DFT results

At the r2SCAN on HSE06 geometries level, a Mo_C center in C [Fd-3m, No. 227] (charge +1, spin 1/2, about C2v symmetry, nucleus: Mo with 12 C at 1.85 to 2.57 Å, part of the defect and with the most spin) (remark: transition-metal guests' couplings missed their lab check; the orbital term is left out, and may be large) shows an isotropic hyperfine coupling constant a_iso of ⁹⁵Mo of 65.2 MHz and a molybdenum-95 axial hyperfine coupling b (A∥ = a + 2b) of 25.4 MHz. According to r2SCAN on HSE06 geometries, a Mo_Al center in AlN (charge -1, spin 2, about C1 symmetry, nucleus: Mo with 4 N at 2.11 to 2.18 Å, part of the defect and with the most spin) (remark: transition-metal guests' couplings missed their lab check; the orbital term is left out, and may be large) has an isotropic hyperfine coupling constant a_iso of ⁹⁵Mo of 47.0 MHz and a molybdenum-95 axial hyperfine coupling b (A∥ = a + 2b) of 8.27 MHz. At the HSE06 level, the F_i–Mo_In center in cubic In2O3 (charge +1, spin 1/2, on the In site with 6 O at a mean 2.19 Å, about C1 symmetry, nucleus: Mo with 6 O at 1.85 to 2.18 Å and 1 F at 2.07 Å, part of the defect and with the most spin) (remark: transition-metal guests' couplings missed their lab check; the orbital term is left out, and may be large) shows an isotropic hyperfine coupling constant a_iso of ⁹⁵Mo of 98.9 MHz and a molybdenum-95 axial hyperfine coupling b (A∥ = a + 2b) of 34.9 MHz.